Simulation summary

| Crystal | Symmetry | System | Theory | Remark | Result |
|---|---|---|---|---|---|
| tetragonal strontium titanate | I4/mcm, tetragonal | magnesium–hydrogen complex (Mg(Ti)–H(i)), charge 0, spin 1/2, about C1 symmetry, nucleus: Sr with 12 O at 2.61 to 2.92 Å, 2.81 Å from the atom with the most spin | HSE06 hybrid DFT | this charge is never the stable one; some of the distortion may be the host's own; the isotropic part lacks core polarization | a_iso(⁸⁷Sr) 3.32 MHz; b(⁸⁷Sr) (hyperfine convention A∥ = a + 2b) -0.27 MHz |
| a Si dangling bond (backed by two N and one O) with added SH near the interface of Si4O5N2 on Si(001) | - | 4.1 Å into the amorphous Si4O5N2 from interface 1 | r2SCAN meta-GGA | one site in one model; the site was built around H, so may be tight; a lower structure may be missing; not checked against measurements | passivation reaction energy (negative if exothermic) exchanging atoms with orthorhombic S8 and H2 molecules (Fermi level at mid-gap of Si) 0.22 eV; passivation energy with H2S, releasing 1/2 H2 (negative if exothermic, Fermi level at Si midgap) 0.50 eV |
| adsorbate-free GaN(10-10) | - | ordered monolayer of the phosphonic acid C10H6F17O3P (R-PO(OH)2 → RPO3H* + H*, R = 1H,1H,2H,2H-perfluorodecyl, H* on a surface anion), 3.04 molecules per nm², 1 per cell | rev-vdW-DF2 | this kind of calculation missed its lab check; such tilts were far too large; protons moved, so the layer isn't quite the equation's product | chain tilt with respect to the substrate normal 41 degrees |
| BMe3 adsorbed on bare monoclinic HfO2(-111) | - | coverage 0.76 per nm², intact | r2SCAN+rVV10 | - | net Bader charge of the adsorbate 0.02 e; vacuum energy level shift on adsorption -0.17 eV |
| CH3CHI adsorbed on Ru(0001) precovered with 1.9 (Cp) per nm² | - | 1.59 nm² cell | RPBE//rev-vdW-DF2 | the same calculation in rev-vdW-DF2 missed its lab check on clean surfaces; an adsorbed state may be short-lived | formation energy relative to CH4(g), HI(g) and H2(g) 3.49 eV |
| ScAl7N8 | Cm, monoclinic | lithium on the aluminum site, an ordered alloy, on the 2a site with 4 N neighbours at a mean 1.91 Å | r2SCAN with HSE06 band edges | the carriers may be the host's own; a charge may not be stable; the host's gap may be too narrow | transition level ε(+/2+) measured from the VBM 0.53 eV; transition level ε(+/2+) measured down from the CBM 4.81 eV |
| amorphous Ga-Zn oxide (Ga:Zn = 1:5) | - | O atom (bonded to 3 Zn; 2.86 Å from the defect) at interstitial H (charge +1; as a hydroxyl; nearest metals Ga at 2.5 Å, Zn at 2.6 Å, Zn at 2.9 Å, Zn at 2.9 Å and Zn at 3.0 Å) | HSE06 on r2SCAN geometries | such values missed their lab check; a learned potential made the glass | oxygen-17 quadrupolar coupling C_Q 4.17 MHz |
| amorphous InGaZnO4 generated with a cooling rate of 3 K/ps | - | O atom (neighbours Ga at 1.84 Å (which has 4 O), Ga at 1.88 Å (4 O), In at 2.09 Å (6 O)), defect-free, quenched sample 7, 1 eV broadening, energy scale calibrated to ZnO's measured peak | LAK with a full core hole on r2SCAN geometries | not checked against measurements; a learned potential made the glass | O K-edge XANES peak height (absolute cross section, peak 1 of 3) 1.26 Mb; X-ray absorption cross-section σ at the 2nd of 3 O K-edge peaks 0.60 Mb; O K-edge XAS peak height (absolute cross section, 3rd of 3 peaks) 0.39 Mb |
| amorphous oxide of In and Zn in the atomic ratio 2:1 | - | O atom (bonded to 2 In and 2 Zn; 2.86 Å from the defect) at an O vacancy (charge +2; the missing O was bonded to 1 In and 3 Zn; nearest metals Zn at 1.8 Å, Zn at 2.0 Å, In at 2.7 Å, Zn at 2.7 Å and In at 3.3 Å) | LAK on r2SCAN geometries | such values missed their lab check; a learned potential made the glass | oxygen-17 quadrupolar coupling C_Q 2.89 MHz |
| beta-gallium oxide | C2/m, monoclinic | titanium–vacancy complex (Ti(Ga)–V(Ga)), in its lowest form at each charge | HSE06 hybrid DFT | the spin is unsure; the supercell may bias an open shell's anisotropy; not checked against measurements | change in formation energy per unit tensile biaxial strain in the (001) plane for charge state +1 with the Fermi level at the valence band maximum 63 meV/%; linear coefficient of E_f(ε) for uniaxial stress in the [100] direction, ε > 0 in tension, charge state +1, ε_F at the VBM -25 meV/% |
| reaction Ir(MeCp)(cod)* + H* → Ir(cod)* + MeCpH* on Ir(100) | - | MeCpH: 1-methylcyclopentadiene, cod: 1,5-cyclooctadiene | RPBE//rev-vdW-DF2 | this method puts whole depositions too far uphill | ΔE_rxn (species adsorbed separately) -2.68 eV |
| a Si vacancy with added 2 H near the interface of pseudomorphic Si0.75Ge0.25 on Si(001) | - | 3.4 Å into the Si0.75Ge0.25 from interface 1 | r2SCAN meta-GGA | one site in one model; shallow levels aren't counted | preferred charge state in the p-type limit (Fermi level at the Si0.75Ge0.25 VBM) 0.00 e; stable charge state for the Fermi level at the Si0.75Ge0.25 conduction band minimum -1 e |
| single W atom adsorbed on Rh(111) at a biaxial strain of −1.5% | - | - | GGA-PBEsol | not checked against measurements | E_a for hopping along the fast-diffusion direction 0.442 eV |
| H3PO4-mediated aqueous cleavage of the Si-O bond of SiF-O at one corner of the Si6O9 triangular-prism cluster, on its lateral edge, with H at the remaining corners (SiO2 model) | - | 3 further explicit waters, etchant at 1 mol/L, associative path | LC-ωPBE-D3(BJ)/SMD//B3LYP-D4 | this method missed its lab check; the vibrations don't confirm a saddle | ΔG_TS4 relative to the sum of the isolated reactants (Si-O scission, T = 25 °C) 65.0 kJ mol⁻¹ |
| SiGe (space group F-43m) doped with 7.3×10²⁰ cm⁻³ V occupying 3.12% of the Ge sublattice | - | ordered alloy, periodic array of neutral dopants, at the undoped r2SCAN lattice, no spin-orbit coupling | LAK on r2SCAN geometries | not checked against measurements; the mass is rough, as the band is strongly mixed | v_doped/v_undoped (band velocity at the Fermi surface, supercell folding corrected) 0.71 |
| nickel disilicide | Fm-3m, cubic | migration of the molybdenum interstitial | r2SCAN meta-GGA | - | Bader charge on Mo in the most stable configuration 0.14 e; m_Mo, lowest-energy state 0 μ_B; defect-induced volume change upon relaxation, lowest-energy state 13.7 Å^3; shortest Mo–Si interatomic distance in the most stable configuration 2.48 angstrom; shortest Mo–Ni interatomic distance in the most stable configuration 2.76 angstrom |
| HF/Ge(100) at a coverage of 3.1 HF per nm² (starting from the clean p(2×2) buckled-dimer surface) | - | recoil ejection of H from the surface, kick along the outward normal to the H atom, which has 1 H-Ge bond to the surface and lies 0.12 Å below the highest atom, 1.28 nm² cell at 0 K | r2SCAN molecular dynamics | not checked against measurements | estimated residual outward kinetic energy of H after escape, for a recoil energy of 3.308 eV 0.08 eV; estimated residual outward kinetic energy of H after escape, for a recoil energy of 4.714 eV 1.52 eV |
| a-InGaZnO (In:Ga:Zn = 4:2:3) | - | O atom (bonded to 2 In and 2 Zn; 3.91 Å from the defect) at an O vacancy with one H 2.2 Å away (charge -1; as H on metal; the missing O was bonded to 2 In and 2 Ga; the metals nearest to the vacant site are In at 1.5 Å, Zn at 1.7 Å, In at 2.3 Å, Ga at 2.8 Å and Ga at 3.7 Å) | r2SCAN meta-GGA | such values missed their lab check; a learned potential made the glass; metals trap two of the electrons, and in HSE06 such forms are almost never as stable as charge +1 | oxygen-17 quadrupolar coupling C_Q 2.61 MHz; quadrupolar asymmetry 0.34 |
| Re_4 cluster on monolayer WS2 | - | unreacted with the surface | GGA-PBEsol | the same calculation in r2SCAN+rVV10 missed its lab check; rests on an intact structure that is metastable against reacting with the surface | energy change on going from the flat-lying to the heaped or upright form -1.76 eV |
| grain boundary diffusion of Zr along the Σ3(111)[1-10] symmetric tilt boundary of fcc Al | - | - | r2SCAN meta-GGA | this method missed its lab check | Zr_Al–V_Al pair migration barrier along [1-10] 1.44 eV; Zr_Al–V_Al pair migration barrier along [11-2] 1.44 eV |
| 2H-molybdenum diselenide | - | rhodium on the molybdenum site | G0W0 from r2SCAN + r2SCAN+rVV10 relaxation energies | less sure for a partly filled d or f shell; not converged with the cell's size; not checked against measurements | transition level ε(0/+) measured from the VBM 0.43 eV; transition level ε(−/0) measured from the VBM 0.99 eV |
| Si-Si bond-breaking attack of OH⁻(aq) on the Si(SiH3)F2-SiH3 cluster model of silicon | - | 4 further explicit waters, etchant at 1 mol/L, associative path | ωB97M-V/SMD//B3LYP-D4 | this method missed its lab check | in vacuo electronic energy contribution to the free energy of activation at 25 °C 41.0 kJ mol⁻¹; solvation contribution to the Gibbs free energy of activation (implicit solvent, 25 °C) 11.0 kJ mol⁻¹; zero-point component ΔE_ZPE of the Gibbs activation energy at 25 °C -6.2 kJ mol⁻¹; thermal enthalpy contribution to the Gibbs free energy of activation at 25 °C 0.2 kJ mol⁻¹; −TΔS‡ at 25 °C -3.6 kJ mol⁻¹ |
| PtSSe (S-Pt-Se from the bottom) on GaS bilayer with the GaS layer on AbbA and the PtSSe layer on CaB sites | - | sites lettered from the bottom, anions in capitals, strained to a common lattice | rev-vdW-DF2 | not checked against measurements | valence band edge referenced to the upper vacuum level -5.399 eV; CB edge position vs. top vacuum level -4.291 eV |
| ligand redistribution RuH2Cl2(g) + AlH3(g) → RuH3Cl(g) + AlH2Cl(g) | - | - | PBE0-D3(BJ)//ωB97X-D3(BJ) | not checked against measurements; a species has a lower, rearranged form; a species is a high-lying singlet, not what would really form | heat of reaction ΔH at 298 K -36.7 kJ mol⁻¹ |
| wurtzite BeO | P63mc | F on O's site, net spin 0 μB at charge -1 and 1 μB at charge -2 | HSE06 hybrid DFT | one charge is never the lowest (negative U) | total mass-weighted distortion ΔQ (-1/-2) 1.95 amu^½ Å; ΔR_max between charge states -1 and -2 0.38 angstrom |
| gas-phase protonolysis TS for SiH3N(CH3)2 + PH3 → CH3N(CH3)SiH2PH2 + H2 | - | singlet path | ωB97X-D3(BJ) | - | imaginary frequency magnitude 1188 1/cm; additional inter-reactant Si–H bond distance 1.76 angstrom; Mayer bond order of the additional Si–H bond between the two reactants 0.17; net charge of the first reactant fragment from Hirshfeld population analysis 0.00 e |
| the reaction SiCl3CH3* → SiCl2CH3* + Cl* on Co/Si-terminated CoSi2(110) | - | - | harmonic transition-state theory on rev-vdW-DF2 | this method missed its lab check on barriers | log10(k_f/s⁻¹) at 200 °C 5.6; log10(k_f/s⁻¹) at 300 °C 6.7; log10(k_f/s⁻¹) at 400 °C 7.4; log₁₀(k_−1/s⁻¹), reverse step, per site with θ = 1 for each reacting adsorbate, T = 300 °C 0.0; log10 of the reaction probability per incident gas molecule at 300 °C -5.7 |
| Si at the Ir(111)/bcc Ta(110) coincidence interface | - | one solute atom per 0.77 nm², matched at 6:5 surface cells, rotated by 19.5°, Ta strained by 0.8% and -1.3% | RPBE | not checked against measurements; an idealized interface, with no sites tried inside the Ta | minimum segregation energy over all sites, relative to a substitutional site in bulk Ir (negative if bound) -0.27 eV |
| a-InGaZnO (In:Ga:Zn = 1:1:2) | - | O atom (bonded to 1 Ga and 2 Zn; 4.00 Å from the defect) at an O vacancy holding two H (charge 0; as two H on metals; the missing O was bonded to 1 Ga and 2 Zn; nearest metals Ga at 1.9 Å, Zn at 1.9 Å, Zn at 2.1 Å, Zn at 3.1 Å and Ga at 3.3 Å) | HSE06 on r2SCAN geometries | such values missed their lab check; a learned potential made the glass | oxygen-17 quadrupolar coupling C_Q 4.18 MHz |
| alpha-quartz silica | - | fluorine–tin complex (F(O)–Sn(Si)), net spin 1 μB at charge 0 and 0 μB at charge -1, in a metastable form at charge 0 | HSE06 hybrid DFT | it has rearranged away from the named sites; such energies were too low in their lab check | E_em^vert (e⁻ capture, initial q = 0) 1.99 eV; vertical optical transition energy for electron ionization at q = -1 4.99 eV; vertical photoluminescence energy for hole capture at charge -1 2.84 eV; vertical absorption energy for exciting a valence band electron to the defect at charge 0 5.83 eV |
| β-Si3N4(0001) with 6.0 NH2 and 6.0 NH per nm² | - | loss peak (mostly the bend of NH bonded to two Si) in the infrared difference spectrum (after less before, reacting groups only, field normal to the surface, 20 cm-1 line width) of the step N-H* + B2H6 → N-B2H5* + H2, 1.5 nm² cell | r2SCAN+rVV10 | not checked against measurements; the product may have lower forms | IR intensity loss per cell (equivalent single line of the same peak height) 18 km/mol |
| molybdenum disilicide | I4/mmm, tetragonal | gallium diffusion via vacancies, on Si's site, paired with a vacancy of Si | RPBE on r2SCAN geometries | not checked against measurements; may not be converged with the cell's size | solute–vacancy binding energy (positive = attractive) -0.09 eV |